r²SCAN on HSE06 geometries run on ordered Hf0.5Zr0.5O2 [Pc], Al incorporated on the Zr sublattice next to Ti incorporated on the Hf sublattice, polar orthorhombic phase, Hf and Zr in alternate (001) planes, charge -2, spin 1/2, about C1 symmetry, nucleus: O with 1 Ti at 2.11 Å, 2 Zr at 2.15 to 2.31 Å and 1 Hf at 2.18 Å, 2.11 Å from the atom with the most spin finished: quadrupole coupling eQVzz/h of ¹⁷O = -1.04 MHz, net spin on the atom (in its Voronoi cell) = 0.017 electrons
r²SCAN with a full core hole run on amorphous mixed oxide of indium, gallium and zinc in the atomic proportions 3:2:1, O atom (neighbours In at 2.11 Å (which has 6 O), In at 2.16 Å (6 O), In at 2.21 Å (6 O), Zn at 2.22 Å (5 O)), quenched structure 6, no defects, broadening of 1 eV, energy axis shifted so the ZnO peak matches experiment (remark: not checked against measurements; a learned potential made the glass) finished: peak cross-section of the O K-edge absorption (1st of 4 peaks) = 1.07 Mb, peak cross-section of the O K-edge absorption (2nd of 4 peaks) = 0.71 Mb, peak cross-section of the O K-edge absorption (3rd of 4 peaks) = 0.67 Mb, peak cross-section of the O K-edge absorption (4th of 4 peaks) = 0.68 Mb
PBEsol + Landauer transport run on Mn at the Σ9 (221)[1-10] symmetric tilt grain boundary in fcc Rh, substituting for Rh, 1.15 solute atoms per nm² (remark: the same calculation in r2SCAN missed its lab check on pure metals' clean boundaries; what a magnetic solute adds depends strongly on the functional; may not be converged) finished: specific resistance added to the clean boundary's = 0.030 fΩ m², specific resistance = 0.437 fΩ m², mean electron reflection probability = 49.5 %, Landauer conductance per area = 1.133 ×10¹⁵ S/m²
ωB97X-D3(BJ) run on post-reaction complex of the ligand exchange WO2Cl2 + SiH(CH3)3 → WH(O)2Cl + SiCl(CH3)3 in the gas phase, spin multiplicity 1 finished: Si-Cl distance (bond that the reaction forms) = 2.13 Å, Si-Cl Mayer bond order (bond that the reaction forms) = 0.88
r²SCAN ΔSCF run on zinc-blende boron nitride, Be incorporated on the B sublattice next to Si incorporated on the B sublattice, charge 0, atom: Be with 4 N at 1.62 to 1.66 Å, part of the defect (remark: such values missed their lab check, which had only other elements) finished: core-level Be 1s binding-energy shift (relative to Be on B's site at charge -1) = 0.88 eV
DD-PBE0 on HSE06 geometries run on monoclinic hafnium oxide, C incorporated on the O sublattice next to S incorporated on the O sublattice, charge -1, spin 1/2, on the O site with 4 Hf at a mean 2.20 Å and the O site with 3 Hf at a mean 2.08 Å, about C1 symmetry, nucleus: S with 4 Hf at 2.37 to 3.02 Å, 1 C at 2.39 Å and 1 O at 2.70 Å, part of the defect, 2.39 Å from the atom with the most spin (remark: this charge is never the stable one; the isotropic part lacks core polarization) finished: isotropic ³³S hyperfine coupling a = 55.3 MHz, axial ³³S hyperfine coupling b (A∥ = a + 2b) = 19.9 MHz
r²SCAN on r²SCAN+rVV10 geometries run on silicon-rich a-SiN:H ([H] = 13 at.%, cell composition Si52N56H16), one N2 molecule, bottleneck of one cell, d(center–nearest atom) = 1.81 Å in the unperturbed host, guest–host d_min = 2.21 Å for N···N (remark: not checked against measurements; the glass is a bond-switching model; for the intact gas, which may also react with the glass; the gas reacts beyond the saddle; the gas is partly an ion, which semilocal DFT favours) finished: barrier to permeation (highest point of the easiest path through the glass, relative to the free gas) = 4.62 eV, barrier to diffusion (highest point of the easiest path through the glass, relative to the lowest site) = 4.51 eV
r²SCAN run on polar o-HfO2 with 6.25% of the cations replaced by Nd and 1.56% of the O sites left vacant as compensation, epitaxial constraint: polar phase (001), biaxial strain -2%, orientation of lowest energy for this phase, 1 SQS, Hf30Nd2O63 (remark: not checked against measurements; 4f levels left out) finished: calculated band gap (counting any defect levels) = 3.98 eV